Computed values

Formula & Space group & System & Method & Nanoparticle formation energy ΔEf at a size of 5 nm, using slab models relaxed only with a machine-learned interatomic potential [eV atom⁻¹] \\
\hline
Sr2YNbO6 & P21/c & - & PBEsol, with faces that a learned potential relaxed and DFT didn't & -3.044 \\
K2SiO3 & Cmcm & - & r2SCAN, with faces that a learned potential relaxed and DFT didn't & -2.436 \\
tetrahedral FeLiO₂ & - & - & r2SCAN+U, with faces that a learned potential relaxed and DFT didn't & -1.811 \\
bcc Fe & Im3̄m & - & r2SCAN, with faces that a learned potential relaxed and DFT didn't & 0.253 \\
monoclinic Bi₃Ca₂Gd₃O₁₃Te & C2/m & - & r2SCAN, with faces that a learned potential relaxed and DFT didn't & -2.378 \\
hexagonal Ga₄Ti₅ & P6₃/mcm & face: (0 0 1) & r2SCAN, with faces that a learned potential relaxed and DFT didn't & -0.252 \\
NaCuIn2S4 & I-42m & face: (0 0 1) & PBEsol, with faces that a learned potential relaxed and DFT didn't & -0.548 \\
trigonal C₁₄Cs₂Hf₄Se₆Te₆Ti₃ & P3 & - & r2SCAN+rVV10, with faces that a learned potential relaxed and DFT didn't & -0.580 \\
Zr3SiC2 & P63/mmc & - & r2SCAN, with faces that a learned potential relaxed and DFT didn't & -0.622 \\
tetragonal MoO₂ & - & face: (0 0 1) & r2SCAN, with faces that a learned potential relaxed and DFT didn't & -1.895 \\
cubic CaLaPt₄ & F4̄3m & face: (1 0 0) & r2SCAN, with faces that a learned potential relaxed and DFT didn't & -0.848 \\
monoclinic Ir₃O₆Sr & C2/m & - & r2SCAN, with faces that a learned potential relaxed and DFT didn't & -1.061 \\
hexagonal AlB₂ & P6/mmm & face: (0 0 1) & r2SCAN+rVV10, with faces that a learned potential relaxed and DFT didn't & 0.076 \\
rhombohedral B₉LiNa₃Si₃ & R3̄m & - & r2SCAN+rVV10, with faces that a learned potential relaxed and DFT didn't & -0.034 \\
monoclinic Bi₂ClCuHf₄S₁₁ & P2₁/m & - & PBEsol, with faces that a learned potential relaxed and DFT didn't & -1.049 \\
rhombohedral La₃O & R3̄c & - & r2SCAN, with faces that a learned potential relaxed and DFT didn't & -1.276 \\
monoclinic Ge₂KLaS₆Se₂Sr₂ & P2₁/m & - & PBEsol, with faces that a learned potential relaxed and DFT didn't & -1.260 \\
Ta3V14S32 & P-3m1 & - & r2SCAN, with faces that a learned potential relaxed and DFT didn't & -1.020 \\
hexagonal La₃Sb₂Te₃ & P6₃/mcm & face: (0 0 1) & PBEsol, with faces that a learned potential relaxed and DFT didn't & -1.151 \\
weberite-type La₃NbO₇ & Pnma & - & r2SCAN, with faces that a learned potential relaxed and DFT didn't & -3.433 \\
SrCoSi & P4/nmm & - & r2SCAN, with faces that a learned potential relaxed and DFT didn't & -0.257 \\
CdIn2GeP4 & I-42m & - & r2SCAN+rVV10, with faces that a learned potential relaxed and DFT didn't & -0.076 \\
Ir9Si10 & P21/m & - & PBEsol, with faces that a learned potential relaxed and DFT didn't & -0.416 \\
Ni2Fe3Te4 & C2/m & - & r2SCAN, with faces that a learned potential relaxed and DFT didn't & -0.001 \\
monoclinic AgNiO₂ & Cm & - & r2SCAN, with faces that a learned potential relaxed and DFT didn't & -0.638 \\
tetragonal In₂MgSb₄Sn & I4̄2m & - & r2SCAN+rVV10, with faces that a learned potential relaxed and DFT didn't & -0.021 \\
tetragonal As₃GeHf₄S₃SeSi₈Ta₄ & P4mm & - & r2SCAN, with faces that a learned potential relaxed and DFT didn't & -0.672 \\
trigonal N₃TaW₂ & P3₁21 & - & r2SCAN, with faces that a learned potential relaxed and DFT didn't & -0.406 \\
CCTO (CaCu₃O₁₂Ti₄) & - & - & r2SCAN, with faces that a learned potential relaxed and DFT didn't & -2.461 \\
tetragonal As₂O₄Zn & P4₂/mbc & - & r2SCAN+rVV10, with faces that a learned potential relaxed and DFT didn't & -1.365 \\
Ta2MoAs & P4/nmm & - & r2SCAN+rVV10, with faces that a learned potential relaxed and DFT didn't & -0.129 \\
trigonal KLi₅Nb₆O₁₂ & P3̄m1 & - & r2SCAN, with faces that a learned potential relaxed and DFT didn't & -2.440 \\